Computed values

With a collision-limit estimate on PBE0-D3(BJ), we obtain for the gas-phase reaction LaCp2H → LaCp2 + H (remark: not checked against measurements) a log10 of an upper bound on the high-pressure rate constant in s⁻¹ (200 °C) of -13.4, a log10 of an upper bound on the high-pressure rate constant in s⁻¹ (300 °C) of -8.1 and a log10 of an upper bound on the high-pressure rate constant in s⁻¹ (400 °C) of -4.4.